DFT results

t-ZrO2 (101) slab in vacuum (P42/nmc, 6 cation layers), indexed on a 3.6 × 3.6 × 5.2 Å cell, with 2 H2O taken up on each face, doped with 2 Al for Zr and 1 O vacancy per 45 Å² cell, dopants in the outermost cation layer by PBEsol on r2SCAN+rVV10 geometries (remark: not checked against measurements; includes a lasting rearrangement of the host; sensitive to the arrangement of H) => ΔE_vac(doped) − ΔE_vac(undoped) with ΔE_vac taken as dopant-side face minus far face 0.25 eV
polar o-phase (Pca21) Hf0.5Zr0.5O2 (001) film with 6 layers of metal ions and vacuum on both sides, polar axis c, Hf and Zr in alternate planes, 1×2 cell, with 2 × (OH⁻ added on the positive face and H⁺ added on the negative face), doped with 1 Ta for Hf and 1 N for O per 53 Å² cell, dopants in the outermost cation layer at the polarization's positive face by PBEsol on r2SCAN+rVV10 geometries (remark: not checked against measurements; includes a lasting rearrangement of the host; sensitive to the arrangement of H) => change in vacuum-level discontinuity on dopant incorporation (surface with positive polarization charge minus surface with negative polarization charge) -0.43 eV
polar o-phase (Pca21) Hf0.5Zr0.5O2 (001) film with 6 layers of metal ions and vacuum on both sides, polarization along c, alternating Hf and Zr planes, 1×2 surface cell, 2 × (OH⁻ on +P, H⁺ on −P), 2 In on Hf sites and 1 O vacancy per 53 Å² cell, dopants in the surface cation layer on the −P side by r2SCAN+rVV10 (remark: not checked against measurements; includes a lasting rearrangement of the host; sensitive to the arrangement of H) => change in vacuum-level discontinuity on dopant incorporation (surface with positive polarization charge minus surface with negative polarization charge) -0.04 eV
a free-standing (101) film of 6 cation layers cut from tetragonal (P42/nmc) HfO2, indexed on a 3.6 × 3.6 × 5.2 Å cell, with 2 H2O taken up on each face, doped with 2 N for O and 1 O vacancy per 45 Å² cell, dopants in the middle layers by r2SCAN+rVV10 (remark: not checked against measurements; sensitive to the arrangement of H; its sign can depend on which middle layer the dopants took) => ΔE_vac(doped) − ΔE_vac(undoped), both taken as the originally higher-E_vac face minus the originally lower one 0.49 eV
polar o-phase (Pca21) ZrO2 (111) film with 6 layers of metal ions and vacuum on both sides, polar axis along c, 1×2 supercell (92 Å²) with 2 OH⁻ adsorbed on the positive surface and 2 H⁺ on the negative surface, 2 Y substituting for Zr and 1 oxygen vacancy, dopants in the outermost cation layer of the negative polar surface by r2SCAN+rVV10 (remark: not checked against measurements; includes a lasting rearrangement of the host; sensitive to the arrangement of H) => change in vacuum-level discontinuity on dopant incorporation (surface with positive polarization charge minus surface with negative polarization charge) 0.40 eV
polar o-phase (Pca21) Hf0.5Zr0.5O2 (100) film with 6 layers of metal ions and vacuum on both sides, c-axis polar, Hf and Zr planes alternating, 1×2 supercell, no adsorbates, 1 Ba replacing Hf plus 1 O vacancy per 51 Å² cell, dopants in the mid-film layers by LDA on r2SCAN+rVV10 geometries (remark: not checked against measurements; its sign can depend on which middle layer the dopants took) => ΔE_vac(doped) − ΔE_vac(undoped), both taken as the originally higher-E_vac face minus the originally lower one -0.78 eV
free-standing wurtzite (P6_3mc) AlN(0001) slab with 7 cation layers, 2×2 supercell, 3 × (OH⁻ on the +P face, H⁺ on the −P face), 1 Lu_Al per 33 Å² cell in the middle layers by r2SCAN+rVV10 (remark: not checked against measurements; sensitive to the arrangement of H; its sign can depend on which middle layer the dopants took) => change in vacuum-level discontinuity on dopant incorporation (surface with positive polarization charge minus surface with negative polarization charge) -0.15 eV
polar o-phase (Pca21) HfO2 (111) film with 6 layers of metal ions and vacuum on both sides, polar axis: c, cell: 1x2 (90 Å²), adsorbates per cell: 2 each of OH⁻ (positive face) and H⁺ (negative face), dopants per cell: 2 Y on Hf sites (middle layers), O vacancies per cell: 1 by LDA on r2SCAN+rVV10 geometries (remark: not checked against measurements; sensitive to the arrangement of H; its sign can depend on which middle layer the dopants took) => change in vacuum-level discontinuity on dopant incorporation (surface with positive polarization charge minus surface with negative polarization charge) -0.40 eV
free-standing wurtzite (P6_3mc) GaN(0001) slab with 7 cation layers, 2×2 cell, 3 OH⁻ on the positive face and 3 H⁺ on the negative face, 1 In substituting Ga per 35 Å² cell, dopants in the outermost cation layer of the negative face by r2SCAN+rVV10 (remark: not checked against measurements; sensitive to the arrangement of H) => change in vacuum-level discontinuity on dopant incorporation (surface with positive polarization charge minus surface with negative polarization charge) 0.03 eV
polar o-phase (Pca21) ZrO2 (001) film with 6 layers of metal ions and vacuum on both sides, polar c axis, 1×2 cell, 2 OH⁻ on the P+ face, 2 H⁺ on the P− face and 1 Ce_Zr per 53 Å², Ce in the P− surface cation layer by r2SCAN+rVV10 (remark: not checked against measurements; sensitive to the arrangement of H) => change in vacuum-level discontinuity on dopant incorporation (surface with positive polarization charge minus surface with negative polarization charge) -0.57 eV
polar o-phase (Pca21) ZrO2 (001) film with 6 layers of metal ions and vacuum on both sides, P along c, 1×2 supercell, 2 × (OH⁻ on the P+ face, H⁺ on the P− face), 1 La_Zr and 1 F_O per 53 Å² cell, dopants in the surface cation layer of the P− face by LDA on r2SCAN+rVV10 geometries (remark: not checked against measurements; sensitive to the arrangement of H) => change in vacuum-level discontinuity on dopant incorporation (surface with positive polarization charge minus surface with negative polarization charge) -0.14 eV
t-HfO2 (101) slab in vacuum (P42/nmc, 6 cation layers), indexed on a 3.6 × 3.6 × 5.2 Å cell, with 2 H2O taken up on each face, doped with 1 Ti for Hf per 45 Å² cell, dopants in the middle layers by PBEsol on r2SCAN+rVV10 geometries (remark: not checked against measurements; sensitive to the arrangement of H; its sign can depend on which middle layer the dopants took) => ΔE_vac(doped) − ΔE_vac(undoped), both taken as the originally higher-E_vac face minus the originally lower one -0.32 eV
free-standing wurtzite (P6_3mc) AlN(0001) slab with 7 cation layers, 2×2 cell of 33 Å², terminated by 3 OH⁻ (positive face) and 3 H⁺ (negative face), with 1 Al replaced by Ga in the surface cation layer at the positive face by r2SCAN+rVV10 (remark: not checked against measurements; sensitive to the arrangement of H) => change in vacuum-level discontinuity on dopant incorporation (surface with positive polarization charge minus surface with negative polarization charge) 0.02 eV
polar o-phase (Pca21) Hf0.5Zr0.5O2 (001) film with 6 layers of metal ions and vacuum on both sides, polar c axis, alternate Hf and Zr layers, 1 × 2 in-plane cell, OH⁻/H⁺ passivation (2 of each, OH⁻ on the positive face, H⁺ on the negative face), 2 Ga-for-Hf substitution and 1 O vacancy per 53 Å² cell, dopants in the middle of the film by PBEsol on r2SCAN+rVV10 geometries (remark: not checked against measurements; the doped film is only metastable; includes a lasting rearrangement of the host; includes a rearrangement of a face; sensitive to the arrangement of H; its sign can depend on which middle layer the dopants took) => change in vacuum-level discontinuity on dopant incorporation (surface with positive polarization charge minus surface with negative polarization charge) -1.04 eV
polar o-phase (Pca21) Hf0.5Zr0.5O2 (111) film with 6 layers of metal ions and vacuum on both sides, polar axis c, Hf and Zr in alternate planes, with 1 × (OH⁻ added on the positive face and H⁺ added on the negative face), doped with 1 Si for Hf per 45 Å² cell, dopants in the middle layers by LDA on r2SCAN+rVV10 geometries (remark: not checked against measurements; sensitive to the arrangement of H; its sign can depend on which middle layer the dopants took) => change in vacuum-level discontinuity on dopant incorporation (surface with positive polarization charge minus surface with negative polarization charge) 0.31 eV
polar o-phase (Pca21) ZrO2 (001) film with 6 layers of metal ions and vacuum on both sides, polar axis c, 1×2 cell, with 2 × (OH⁻ added on the positive face and H⁺ added on the negative face), doped with 1 N for O and 1 F for O per 53 Å² cell, dopants in the outermost cation layer at the polarization's positive face by PBEsol on r2SCAN+rVV10 geometries (remark: not checked against measurements; includes a lasting rearrangement of the host; sensitive to the arrangement of H) => change in vacuum-level discontinuity on dopant incorporation (surface with positive polarization charge minus surface with negative polarization charge) -0.49 eV
free-standing wurtzite (P6_3mc) ZnO(0001) slab with 7 cation layers, 2×2 supercell, 2 × (OH⁻ on the +P face, H⁺ on the −P face), 1 Ca_Zn per 36 Å² cell in the middle layers by PBEsol on r2SCAN+rVV10 geometries (remark: not checked against measurements; sensitive to the arrangement of H; its sign can depend on which middle layer the dopants took) => change in vacuum-level discontinuity on dopant incorporation (surface with positive polarization charge minus surface with negative polarization charge) -0.15 eV